When the initial uptake of HfCl4 after the inhibitor benzenethiol (100 Pa; a layer with a one-molecule gap in each cell wherever it stays) on bare W(110) versus amorphous Si3N4 with 4.3 NH2 and 4.3 NH per nm² (precursor at 10 Pa) is calculated with transition-state theory on rev-vdW-DF2//r²SCAN+rVV10 (no better than guessing on published processes) (remark: this method missed its lab check on sticking probabilities; first steps on ideal surfaces, not a film's selectivity; one patch of a glass that a learned potential made; the slab has a lower form; this approach missed its lab check on selectivity; uptake on Si3N4 may be too high; uptake on W(110) may be too high), the log10[uptake rate on W(110) / uptake rate on Si3N4] at 150 °C is 0.0, the log10[uptake rate on W(110) / uptake rate on Si3N4] at 250 °C is 0.0 and the log10[uptake rate on W(110) / uptake rate on Si3N4] at 350 °C is 0.0.